Simulation summary

Within r²SCAN+D3(BJ), neutral antisite As on the Sb sublattice (AsSb) in In3As2Sb in P6_3mc (36-atom cell, μi = μi(pure element)) (remark: doubtful: it includes the strain energy of another functional's geometry) is found to have a formation energy of -0.39 eV.
TaHfS3Se in Pm was studied in rVV10, where its density of states within about 0.2 eV of the Fermi level equals 0.374 states/eV per atom, its shear modulus (Hill average) equals 28.30 GPa, its Young's modulus (Hill average) equals 69.45 GPa and its Poisson's ratio (Hill average) equals 0.227.
Within r2SCAN, Al4AuCuCo4Ir2Mn4 in I-42m is found to have a magnetic moment of 1.25 μB/atom.
Within HSE06, Sn substituting for V in V2NAs in P63/mmc (1 in 16) is found to have a density of states within about 0.4 eV of the Fermi level of 0.476 states/eV per atom.